DFT results

1. Pnma Ni2Si(100) on Fm-3m Rb2SnCl6(100): r2SCAN+rVV10 minimum atom–atom distance between film and substrate 2.37 Å, dipole-induced potential shift at the interface 1.45 eV
2. Pm-3m ScRh3(100) on I4/mcm SrS2(001): r2SCAN+rVV10 minimum atom–atom distance between film and substrate 2.16 Å, dipole-induced potential shift at the interface -0.20 eV
3. Cr₂AlC(10-10) (P6₃/mmc)/BaPdS₂(110) (Cmcm): r2SCAN+rVV10 minimum atom–atom distance between film and substrate 2.31 Å, dipole-induced potential shift at the interface 1.52 eV
4. TaB(001) (Cmcm)/Lu₂SiO₅(20-1) (C2/c): r2SCAN+rVV10 minimum atom–atom distance between film and substrate 1.97 Å, dipole-induced potential shift at the interface 0.65 eV